Computed values

## K2Cd(O2)(SeO4)2 (P-1, triclinic)
r2SCAN meta-GGA results
net magnetic moment μ: 0.13 μB/atom

## C10H14F6N2O4V2 (P-1, triclinic)
r2SCAN+rVV10 results
net magnetic moment μ: 0.03 μB/atom

## Ba2CuMgFe2F14 (C2/c, monoclinic)
r2SCAN+U results
net magnetic moment μ: 0.45 μB/atom

## SrCoPuO5 (C2/c, monoclinic)
r2SCAN+U results
net magnetic moment μ: 0.62 μB/atom